Calculations on Pd diffusing interstitially in hexagonal Hf (space group P6_3/mmc, hexagonal) with DFT (r2SCAN) yield a magnetic moment of Pd at the transition state of 0 Bohr magnetons, a transition-state relaxation volume of 22.7 Å³ and a minimum Pd-Hf distance at the transition state of 2.43 angstrom.